Calculated properties

| Formula | Symmetry | System | Theory | Remark | Substitution energy [eV] |
|---|---|---|---|---|---|
| trigonal HfVS4 | P-3m1 | Cr dopant on a vanadium site, 1 in every 4 substituted | rev-vdW-DF2 | - | 0.86 |
| TiSi2O6 | C2 | F substituting for O (site 3 of 3), 1 in 24 | SevenNet-0+D3(BJ) (machine-learned potential) | - | 0.76 |
| SnGeSi8 | R3m | Al substituting for Sn, 1 in 4 | GGA-PBEsol | doubtful: it includes the strain energy of another functional's geometry | -0.15 |
| orthorhombic Nb2WMoS8 | Pmm2 | Fe dopant on a Mo site, 1 in every 4 substituted | r²SCAN+rVV10 | doubtful: it includes the strain energy of another functional's geometry | 1.90 |
| monoclinic ordered Mg0.5Zn0.5O | Cm | Mn dopant on a Mg site (site 1 of 2), 1 in every 9 substituted | r2SCAN meta-GGA | doubtful: two programs disagree under PBEsol | 2.12 |
| 2H-molybdenum disulfide | - | P dopant on a S site, doped at 1 in 16, biaxially strained by +0.75% in the (0001) plane | vdW-DF-cx | doubtful: it includes the strain energy of another functional's geometry | 1.78 |
| monoclinic Cu2Cd3Sn3O8 | C2 | Al dopant on a Sn site (site 2 of 2), 1 in every 6 substituted | MACE-MPA-0+D3(BJ) (machine-learned potential) | - | -2.45 |
| delta-Pd2Al3 | - | Ga dopant on an Al site (6-fold site), 1 in every 18 substituted | PET-OMAD-S (machine-learned potential) | - | 0.43 |